r2SCAN run on tetragonal CaAg16Mg7Ge8O32 (I-4) finished: ΔEf = -1.49 eV atom⁻¹
r2SCAN+rVV10 run on tetragonal SrSmAlO4 (I4mm) finished: average volume per atom = 12.0 Å^3/atom
r2SCAN run on orthorhombic Mg2Pd5Tl (Pbam) finished: mass per unit volume = 10.13 g/cc, ΔE vs. competing phases = -24 meV/atom, atomisation energy per atom = 3.78 eV atom⁻¹, DOS at EF = 0.21 per eV per atom
HSE06 run on triclinic CuNbO3F (P-1) finished: computed VBM–CBM gap = 3.66 eV
HSE06 run on KCOF3 (P21/c) finished: computed Eg^dir = 8.83 eV
r2SCAN+rVV10 run on rhombohedral BaSb2B2O7 (R32) finished: shear modulus = 38 GPa, Young's modulus (Y) = 99 GPa
r2SCAN run on orthorhombic Sr2CuGa3 (Fmmm) finished: net spin moment = 0.00 μ_B/atom
HSE06 run on tetragonal PbTiO4 (I41md) finished: net spin moment = 0.00 μ_B/atom
r2SCAN run on orthorhombic WRu3In2 (Cmmm) finished: average volume per atom = 15.9 Å^3/atom
r2SCAN run on Y12Si5S28 (P3) finished: ΔEf = -1.84 eV atom⁻¹
r2SCAN run on tetragonal Ta2Sn (I4/mmm) finished: ΔEf = -0.03 eV atom⁻¹
r2SCAN run on monoclinic Dy2Ta3Ge4(011) slab (P21/c) finished: work function Φ = 3.62 eV
r2SCAN run on tetragonal LaZn2Al2(103) slab (I4/mmm) finished: work function Φ = 3.96 eV
HSE06 run on Ca2SnO4 (Fd-3m) finished: computed VBM–CBM gap = 3.84 eV; vs experiment: Ca2SnO4 (Pbam): band gap 5.05 eV
r2SCAN run on HfTi3N (C2/m) finished: average volume per atom = 15.5 Å^3/atom
r2SCAN+rVV10 run on orthorhombic K2ZnGe2O6 (C2221) finished: mass per unit volume = 3.86 g/cc, ΔE vs. competing phases = -6 meV/atom, atomisation energy per atom = 4.56 eV atom⁻¹